## the aqueous cleavage of the Si-Si bond of SiH(OH)2-SiH3 (a cluster model of silicon) by water (helped by NH3), 3 further explicit waters, etchant at 1 mol/L, an alternative to the lowest path found, associative path
r2SCAN-D4/SMD//B3LYP-D4 results
remark: this method missed its lab check
activation free energy at 25 °C (largest rise from the reactants or any earlier minimum): 46.4 kJ mol⁻¹